Computed values

formula & system & functional & remark & result \\
\hline
isolated neutral N–Ti atom pair & ΔE = E$_{pair}$ − ΣE_atom, lowest electronic state identified & scalar-relativistic ωB97M-V & not checked against measurements & V(r = 0.35 Å) 963.8 eV; V(r = 0.4 Å) 698.7 eV; V(r = 0.45 Å) 519.9 eV; V(r = 0.5 Å) 388.0 eV; V(r = 0.6 Å) 211.7 eV; V(r = 0.7 Å) 115.0 eV \\
IrI adsorbed on Ir(111) & - & rev-vdW-DF2 & - & total net Bader charge summed over the adsorbate atoms -0.09 e; adsorption-induced work function change at a coverage of one adsorbate per 1.03 nm² -0.26 eV; highest harmonic vibrational frequency of the adsorbate 232 cm-1 \\
bare (0001)-oriented β-Si$_{3}$N$_{4}$ surface & Cl atom (bonded to H, and to Si of the surface) of intact adsorbed HCl, adsorption density 0.67 nm⁻² & PBEsol ΔSCF on r²SCAN+rVV10 geometries & its lab check passed, but had no case like this; the surface is metastable, as it has a lower form; at best metastable, as a reacted form is lower & Cl 2p3/2 XPS peak position on a binding-energy scale zeroed at the adsorbate-free surface's vacuum level and calibrated with one measured line 207.60 eV \\
the gas-phase reaction Ir(iPr-amd)(CO)2 + NH3 → Ir(NH2)(CO)2 + HiPr-amd & iPr-amd: N,N'-diisopropylacetamidinato & ωB97M-V//PBE0-D3(BJ) & not checked against measurements; the saddle lies below the separated products; the barrier from the reactants' complex may be much higher & apparent enthalpy barrier of the single step at 298 K, relative to infinitely separated reactants 9.9 kJ mol⁻¹; apparent Gibbs free energy barrier of the single step at 298 K and 1 bar, relative to infinitely separated reactants 63 kJ mol⁻¹; apparent Gibbs free energy barrier of the single step at 500 K and 1 bar, relative to infinitely separated reactants 98 kJ mol⁻¹; apparent Gibbs free energy barrier of the single step at 700 K and 1 bar, relative to infinitely separated reactants 133 kJ mol⁻¹ \\